the first transition state in the aqueous cleavage of the Si-N bond of Si(OH)3-NH2 (a cluster model of silicon nitride) by HF, no further explicit waters, etchant at 1 mol/L, associative path; at this point: Si-F forms by B3LYP-D4/C-PCM => internuclear distance of the scissile Si–N bond to the leaving group 1.834 Å, imaginary frequency (absolute value) 125 cm-1, forming Si–F bond distance 2.470 Å, entering group–reaction centre–leaving group angle 73 deg